Computed values

With r2SCAN+rVV10, we obtain for the (213) surface of Cs2NaCaH5 in I4mm a specific surface energy of 0.29 J/m².
Calculations on the (320) ordered In$_{0.5}$Ga$_{0.5}$Sb surface in Pna2$_1$ with r2SCAN yield a specific surface energy of 0.43 J/m².
Calculations on the (221) surface of MnFe6Si in Pm-3 with r2SCAN yield a specific surface energy of 2.17 J/m².
Calculations on the (02$\bar{2}$1) La$_3$AsSe$_3$ surface in R3c with r2SCAN+rVV10 yield a specific surface energy of 0.94 J/m².
With r2SCAN, we obtain for the (211) perovskite LaVO$_3$ surface in Pnma (remark: perhaps lowered by a distortion) a specific surface energy of 1.32 J/m².
Calculations on the (100) ordered CsGa$_{0.5}$Al$_{0.5}$Se$_2$ surface in C2 with r2SCAN yield a specific surface energy of 0.21 J/m².
With r2SCAN, we obtain for the (310) Tl$_2$ZnO$_2$ surface in Ibam (remark: perhaps lowered by a distortion) a specific surface energy of 0.13 J/m².
Calculations on the (110) ZnBe$_2$S$_3$ surface in Cmc2$_1$ with r2SCAN+rVV10 yield a specific surface energy of 0.73 J/m².
Calculations on the (112) Zn$_2$BeWN$_4$ surface in I$\bar{4}$ with r2SCAN yield a specific surface energy of 1.52 J/m².
Calculations on the (110) AgGaO$_2$ surface in Pna2$_1$ with r2SCAN yield a specific surface energy of 0.94 J/m².
With r2SCAN, we obtain for the (31$\bar{1}$) Y$_{17}$MnGa$_5$HfO$_{36}$ surface in Cm (remark: may be polar) a specific surface energy of 1.33 J/m².
With r2SCAN, we obtain for the (001) tetragonal Ho$_2$Ge$_2$O$_7$ surface a specific surface energy of 1.21 J/m².